[MN15-L] VMo3Cu4Al4 (I4mm), at 8 GPa: DOS near E_F (about ±0.4 eV) = 0.441 states/eV per atom
[PBEsol] Ba4Ga3Si5 (P3m1): DOS near E_F (about ±0.4 eV) = 0.442 states/eV per atom, max. Γ phonon freq. (computed cell) = 397.6 1/cm, E_mix (ref. BaSi2 and BaGa2, both P-3m1) = -37.02 meV atom⁻¹
[HSE06] ZrTaC2 (P4mm), on the lattice of TiTaC2: DOS near E_F (about ±0.4 eV) = 0.202 states/eV per atom
[r²SCAN] Ag4SeS3 (Pm): DOS near E_F (about ±0.4 eV) = 0.356 states/eV per atom, max. Γ phonon freq. (computed cell) = 293.5 1/cm